{"formula": "reaction [Ga(H2PO4)(H2O)5]²⁺ + H2PO4⁻ ⇌ [Ga(H2PO4)2(H2O)4]⁺ + H2O in aqueous solution", "case": "ligand, in any protonation state: phosphate", "xc": "r2SCAN-D4/SMD//B3LYP-D4 with 12 explicit outer waters", "remark": "the same calculation in ωB97M-V/SMD missed its lab check; the method's mean absolute error on like measurements is 1.9 log units", "log10 of the binding constant at 25 °C": -1.2}
{"formula": "the aqueous equilibrium [Cu(H2O)4]⁺ + C6H15NO3 ⇌ [Cu(C6H15NO3)(H2O)]⁺ + 3 H2O", "case": "ligand, in any protonation state: triethanolamine", "xc": "LC-ωPBE-D3(BJ)/SMD//B3LYP-D4 with no outer waters", "remark": "the same calculation in ωB97M-V/SMD missed its lab check; the method's mean absolute error on like measurements is 8.8 log units", "log10 of the binding constant at 25 °C": 9.8}